[DFT (r2SCAN)] rhombohedral Na₂TlInSeS₃ (space group R3m, No. 160): theoretical density = 5.02 g/cm³, formation energy ΔE_cp relative to the most competing phases = 27 meV per atom, atomization energy per atom = 3.13 eV atom⁻¹
[hybrid DFT (HSE06)] SnTa2O6 (space group C2/c): magnetic moment per atom = 0.00 μ_B/atom
[r2SCAN+rVV10] tetragonal HfZr₂N₃ (110) surface (space group I4/mmm, No. 139): surface energy σ = 1.89 J/m2
[DFT (r2SCAN)] YRhMoO6 (space group P21/c), (031) surface (remark: with the H2O split): H₂O adsorption energy (ΔE_ads) at a cationic metal or metalloid center = -1.58 eV, relative energy of adsorption ΔE_ad(H₂O) − ΔE_ad(NH₃) at a surface metal or metalloid ion = 0.58 eV
[DFT (r2SCAN)] Ca2Ir2In (space group C2/c): modulus of rigidity (G) = 32 GPa, E = 84 GPa
[HSEsol] tetragonal CaCu₁₆Be₇Ge₈Te₃₂ (space group P-4, No. 81): volume = 25.5 A^3/atom
[DFT (r2SCAN)] triclinic V₁₇S₃₂ (space group P1, No. 1): theoretical density = 3.53 g/cm³, formation energy ΔE_cp relative to the most competing phases = 24 meV per atom, atomization energy per atom = 4.62 eV atom⁻¹
[HSEsol] tetragonal NaBiCu₂₃As₇S₃₂ (space group P-42m, No. 111): volume = 18.2 A^3/atom